## H-precovered AlN(0001), reaction SiH4(g) + H* → SiH3* + H2(g) (exchange with a surface group; the molecule's H atom bonds to the surface group's H atom, and the rest of the molecule stays on the surface) at a surface Al atom, 3/4 ML H, 1.00 nm² supercell
RPBE//r²SCAN+rVV10 results
remark: not checked against measurements
activation barrier (from the adsorbed state): 1.12 eV
transition-state energy (relative to the separated reactants): 0.80 eV
reverse barrier (from the adsorbed products): 0.94 eV

## OH- and H-passivated Si(100)-(2×1) with one of each on every dimer and the OH groups lined up on a single side of the row, reaction O-H* + MoO2Cl2 → O-MoOCl2(OH)*, cell footprint 1.18 nm²
optB88-vdW//r²SCAN+rVV10 results
remark: r2SCAN+rVV10 missed its lab check on barriers; a higher saddle may lie on the way; an unconfirmed saddle
activation barrier (from the adsorbed state): 1.07 eV
transition-state energy (relative to the separated reactants): 0.09 eV

## clean Mo(110), reaction MoO2(acac)2 → MoO2(acac)2* (between the inhibitors; MoO2(acac)2 = bis(acetylacetonato)dioxomolybdenum) at a full inhibitor layer of bis(dimethylamino)dimethylsilane (bound by SiMe2(NMe2)2 → SiC6H17N2* + ½ H2; 2.0 per nm²), cell footprint 1.54 nm²
r²SCAN+rVV10 results
remark: not checked against measurements; the adsorbed precursor is ionized, so this holds only at about one per cell; the inhibitors move aside, over an unknown barrier; the top may be a constrained point on the way into the layer
activation barrier (from the adsorbed state): 1.13 eV

## a-Al2O3 slab with 7.2 surface OH per nm², reaction PH3 → PH2* + H* (with the H going to the surface's O), cell footprint 1.11 nm²
optB88-vdW//r²SCAN+rVV10 results
remark: r2SCAN+rVV10 missed its lab check on barriers; includes a surface proton's move; one patch of a glass that a learned potential made; other bonds change too; the slab has a lower form
activation barrier (from the adsorbed state): 1.40 eV

## amorphous Si3N4, surface groups: 4.3 NH2/nm² + 4.3 NH/nm², reaction C2H3O2* + H2 → AcOH + H* at a full inhibitor layer of acetic acid (bound by AcOH + NH2* → C2H3O2* + NH3; 4.3 per nm²), cell footprint 1.16 nm²
ωB97M-V//r²SCAN+rVV10 results
remark: r2SCAN+rVV10 missed its lab check on layers' densities and losses; its edge-sharing tetrahedra may be unusually reactive; one patch of a glass that a learned potential made; the slab has a lower form
activation barrier (from the adsorbed state): 2.23 eV
transition-state energy (relative to the separated reactants): 2.11 eV
reaction energy (from the separated reactants to the adsorbed products): 0.39 eV
reaction energy (from the separated reactants to the separated products): 1.13 eV
desorption energy of the gaseous product: 0.74 eV

## pristine (100) surface of TiN, reaction SiMe3(NMe2) → C5H14NSi* + H* (by C-H scission, with the H going to the surface's N; SiMe3(NMe2) = (dimethylamino)trimethylsilane), cell footprint 1.16 nm²
r²SCAN+rVV10 results
remark: this method missed its lab check on barriers
activation barrier (from the adsorbed state): 1.10 eV
transition-state energy (relative to the separated reactants): -0.11 eV

## amorphous SiO2 with 4.1 OH per nm², carrying the product of O-H* + Mo(PhEt)2 → O-Mo(PhEt)(PhEt·H)*, reaction Mo(PhEt)(PhEt·H)* + H2 → MoH(PhEt)* + PhEt·H2, cell footprint 1.45 nm²
optB88-vdW//r²SCAN+rVV10 results
remark: not checked against measurements; a lower path may exist; one patch of a glass that a learned potential made; the precursor's own reaction is doubtful; the slab has a lower form
activation barrier (from the adsorbed state): 0.85 eV
transition-state energy (relative to the separated reactants): 0.74 eV

## a-Ta2O5 slab with 4.7 surface OH per nm², reaction [C5H7O2]* + Ru(EtCp)2 → EtCp* + [C5H7O2]Ru(EtCp)* (Ru(EtCp)2 = bis(ethylcyclopentadienyl)ruthenium) at a full inhibitor layer of acetylacetone (enol) (bound by Hacac + OH* → C5H7O2* + H2O; 3.1 per nm²), cell footprint 1.27 nm²
HSE06-D3(BJ)//r²SCAN+rVV10 results
remark: not checked against measurements; a higher saddle may lie on the way; crowded by its periodic images; from a constrained structure, not a true saddle; one patch of a glass that a learned potential made; the constraint may raise the top; the slab has a lower form
activation barrier (from the adsorbed state): 4.62 eV

## (2×2) N-adatom reconstruction of GaN(0001) (otherwise H-covered), reaction C2H5* + H* → C2H6(g) (recombinative desorption) at an adatom and the nearest rest atom (N-C2H5 and Ga-H), cell cross-section 1.05 nm² parallel to the surface
r²SCAN+rVV10 results
remark: this method missed its lab check on barriers; the reference surface relaxed to a lower form
activation barrier: 3.76 eV
reverse barrier (from the adsorbed products): 2.02 eV

## monoclinic HfO2(-111) ALD starting surface with 2.3 terminal hydroxyls and 2.3 bridging hydroxyls (OH) per nm², reaction O-H* + (O)2Hf(NMe2)2* → (O)3Hf(NMe2)* + HNMe2 (later ligand exchange; following O-H* + Hf(NMe2)4 → O-Hf(NMe2)3* + HNMe2 and then O-H* + O-Hf(NMe2)3* → (O)2Hf(NMe2)2* + HNMe2; the grafted Hf is bonded to four O of the surface), cell cross-section 1.31 nm² parallel to the surface
ωB97M-V//r²SCAN+rVV10 results
remark: r2SCAN+rVV10 missed its lab check on barriers; may be largely strain
activation barrier (from the start of the path): 0.90 eV
reverse barrier (from the adsorbed products): 0.65 eV
overall barrier (largest rise from any state to a later one, desorption included): 2.09 eV

## Cu2O(100) model of the Cu native oxide, with 5.6 bridging OH sites per nm², reaction BuSH → SBu* + H* (by S-H scission; BuSH = butanethiol), cell footprint 1.43 nm²
rev-vdW-DF2//r²SCAN+rVV10 results
remark: r2SCAN+rVV10 missed its lab check on barriers
activation barrier (from the adsorbed state): 0.64 eV
transition-state energy (relative to the separated reactants): -0.03 eV

## amorphous WO3 with 4.1 OH per nm² (a model of tungsten's native oxide), reaction Ru(tmm)(CO)3 → C7H5O3Ru* + H* (by C-H scission; Ru(tmm)(CO)3 = tricarbonyl(trimethylenemethane)ruthenium), 1.46 nm² cell
r²SCAN+rVV10 results
remark: this method missed its lab check on barriers; one patch of a glass that a learned potential made
activation barrier (from the adsorbed state): 1.95 eV
transition-state energy (relative to the separated reactants): 1.24 eV